r2SCAN gives Na3CaTbMo4O16 (P-1) (element: Na) (remark: 4f moments left out) a binding energy of the most weakly bound Na atom of 5.78 eV, a voltage to remove the most loosely bound sodium atom of 5.78 V, a decrease in cell volume on removing the least strongly bound Na atom of -0.3 Å3 and a net magnetic moment of the cell with one Na atom removed relative to the pristine cell of 1 Bohr magnetons.